DFT results

Formula	Symmetry	Case	Functional	Remark	Result
Pt	Fm-3m	P–vacancy complex, P coordinated by 8 Pt, vacancy formation energy included, P referenced to gas-phase P2	r²SCAN	not checked against measurements; run without spin, though r2SCAN would give the crystal moments	E_sol (no ZPE) -0.95 eV; heat of solution with zero-point correction -0.93 eV
NiSi2	Fm-3m	Na at the Si position	r²SCAN	not checked against measurements	solution energy of Na relative to bulk Na and bulk Si 0.88 eV
AlMo3	Pm-3n	vanadium at the Mo position	RPBE on r²SCAN geometries	not checked against measurements	solution energy of V relative to bulk V and bulk Mo -0.15 eV
Nb	Im-3m	interstitial Pd atom	PBEsol on r²SCAN geometries	not checked against measurements	dissolution energy of Pd, referenced to bulk Pd 2.70 eV
non-crystalline Y2Si2O7	-	one He atom, most stable location in one simulation box, center-to-nearest-atom distance in undisturbed glass: 2.57 Å, shortest contact: He···O 2.59 Å	r²SCAN+rVV10	not checked against measurements; a learned potential made the glass	incorporation energy E_inc (free-gas reference, negative means bound) 0.05 eV; zero-point energy (ZPE) contribution to the energy of solution 0.04 eV
amorphous MgAl2O4 with one added Mo atom	-	q = +4, midgap Fermi level, mean over the most stable site in each supercell	r²SCAN	not checked against measurements; a learned potential made the glass	heat of solution relative to bulk Mo 3.67 eV; solution energy relative to an isolated Mo atom -1.95 eV
B2Ta	P6/mmm	interstitial Ag atom	PBEsol on r²SCAN geometries	not checked against measurements; it pushes an atom of B off its site	dissolution energy of Ag, referenced to bulk Ag 9.44 eV
Mo2C	Pbcn	Ir on Mo's site, rich limits set by the pure elements or spontaneous vacancies, ignoring other compounds	RPBE on r²SCAN geometries	not checked against measurements	solution energy of Ir under Mo-rich conditions, relative to bulk Ir 1.19 eV; solution energy of Ir under C-rich conditions, relative to bulk Ir 0.91 eV
CV	Fm-3m	interstitial O atom, most stable configuration, O on the site of a displaced C atom, 6 V and 1 C neighboring O, host C left off lattice positions, relative to O2 gas	PBEsol on rescaled r²SCAN geometries	not checked against measurements; run without spin, though r2SCAN would give the crystal moments	E_sol (no ZPE) 0.22 eV; heat of solution with the ZPE correction calculated in r2SCAN 0.24 eV
AlIr	Pm-3m	interstitial Br atom, preferred site, Br chemical potential from Br2(g)	RPBE on rescaled r²SCAN geometries	not checked against measurements; the real crystal is probably full of vacancies, unlike this ideal one; the small cell strains the interstitial, raising its energy	E_sol (no ZPE) 10.19 eV; heat of solution with the ZPE correction calculated in r2SCAN 10.23 eV
N6Ta5	P6_3/mcm	oxygen trapped by the tantalum vacancy, lowest-energy Ta site, O coordinated by 2 Ta and 4 N, vacancy formation energy included, O referenced to O2 gas and Ta to the pure element	RPBE on rescaled r²SCAN geometries	not checked against measurements; the real crystal is probably full of vacancies, unlike this ideal one; a site further from the vacancy may bind it more	E_sol (no ZPE) 0.99 eV; heat of solution with the ZPE correction calculated in r2SCAN 1.05 eV
an extra La atom in amorphous Ti38B25N37	-	relaxed from the largest voids, mean over sites	PBEsol on r²SCAN geometries	not checked against measurements; a learned potential made the glass	heat of solution relative to bulk La -0.52 eV
IrSi	Pnma	Os on Ir's site, rich limits set by the pure elements or spontaneous vacancies, ignoring other compounds	optB86b-vdW on r²SCAN geometries	not checked against measurements	solution energy of Os under Ir-rich conditions, relative to bulk Os 0.94 eV; solution energy of Os under Si-rich conditions, relative to bulk Os -0.36 eV
NTi	Fm-3m	Ca at the Ti position	r²SCAN	not checked against measurements	solution energy of Ca relative to bulk Ca and bulk Ti 2.22 eV
Al3Ni2	P-3m1	Rh at the Ni position	r²SCAN	not checked against measurements	solution energy of Rh relative to bulk Rh and bulk Ni -0.56 eV
B2Zr	P6/mmm	Si at the B position	PBEsol on r²SCAN geometries	not checked against measurements; may not be converged with the cell's size	solution energy of Si relative to bulk Si and bulk B 2.08 eV
Al3Sc	Pm-3m	Os at the Al position, rich limits from the elemental reference phases or the onset of spontaneous vacancy formation, neglecting secondary compound phases	PBEsol on r²SCAN geometries	not checked against measurements	solution energy of Os under Al-rich conditions, relative to bulk Os 0.00 eV; solution energy of Os under Sc-rich conditions, relative to bulk Os -0.63 eV
C2SiTi3	P6_3/mmc	Sc at the Ti position, lowest-energy inequivalent site	PBEsol on r²SCAN geometries	not checked against measurements	solution energy of Sc relative to bulk Sc and bulk Ti 0.67 eV
N3Ta4	I4/mmm	Hf at the Ta position, NaCl-type lattice with ordered vacancies, most favourable of the nonequivalent sites	r²SCAN	not checked against measurements; the ideal crystal is unstable in this method	solution energy of Hf relative to bulk Hf and bulk Ta -1.26 eV
RhSi	Pnma	interstitial Mo	PBEsol on r²SCAN geometries	not checked against measurements; it pushes an atom of Rh off its site	dissolution energy of Mo, referenced to bulk Mo 4.28 eV
amorphous Ta2O5 with one added Sn atom	-	q = +2, midgap Fermi level, mean over the most stable site in each supercell	HSE06 on r²SCAN geometries	not checked against measurements; a learned potential made the glass; the glass settled further in some cells	solution energy relative to an isolated Sn atom -4.56 eV
NW	Pm-3m	interstitial Y atom	r²SCAN	not checked against measurements	dissolution energy of Y, referenced to bulk Y 0.70 eV
Si2Ti	Fddd	Bi at the Si position, rich limits from the elemental reference phases or the onset of spontaneous vacancy formation, neglecting secondary compound phases	optB86b-vdW on r²SCAN geometries	not checked against measurements	solution energy of Bi under Ti-rich conditions, relative to bulk Bi 1.44 eV; solution energy of Bi under Si-rich conditions, relative to bulk Bi 2.26 eV
CTi	Fm-3m	Ca at the Ti position	r²SCAN	not checked against measurements	solution energy of Ca relative to bulk Ca and bulk Ti 5.69 eV